Simulation summary

formula & symmetry & case & theory & remark & result \\
\hline
cubic HfZrW$_{4}$ & #216 & neutral point defect W$_\text{Hf}$, 24-atom cell & DFT-PBE & - & density of states within about 0.4 eV of the Fermi level 0.485 states/eV per atom \\
triclinic Ta$_{2}$W$_{2}$Se$_{7}$Te & #1 & point defect Cl$_\text{Se}$ (site 6 of 7), 1 in 14 & PBE+D3(BJ) & doubtful & density of states within about 0.4 eV of the Fermi level 0.405 states/eV per atom \\
trigonal TaSi$_{3}$C$_{4}$ & #156 & - & GFN1-xTB (tight binding) & - & density of states within about 0.4 eV of the Fermi level 0.350 states/eV per atom \\
orthorhombic Nb$_{3}$Ti$_{5}$Si$_{8}$ & #65 & neutral point defect V$_\text{Nb}$ (next to 2 Nb, 8 Si and 2 Ti), 32-atom cell & DFT-r2SCAN & - & density of states within about 0.4 eV of the Fermi level 0.594 states/eV per atom \\
monoclinic Ti$_{5}$S$_{8}$ & #12 & point defect N$_\text{S}$ (site 2 of 3), 1 in 16 & DFT-PBEsol & - & density of states within about 0.4 eV of the Fermi level 0.506 states/eV per atom \\
TiMoS4 & P-6m2 & - & PBE+D2 & doubtful & density of states within about 0.4 eV of the Fermi level 0.212 states/eV per atom \\
orthorhombic Ru$_{2}$TaNbO$_{8}$ & #71 & - & DFT-PBE & - & density of states within about 0.4 eV of the Fermi level 0.665 states/eV per atom; energy of mixing from RuNbO4 and RuTaO4 in the Cmmm structure -0.547 meV/atom \\
trigonal HfWCN & #156 & point defect Zr$_\text{Hf}$, 1 in 9 & DFT-PBE & - & density of states within about 0.4 eV of the Fermi level 0.388 states/eV per atom \\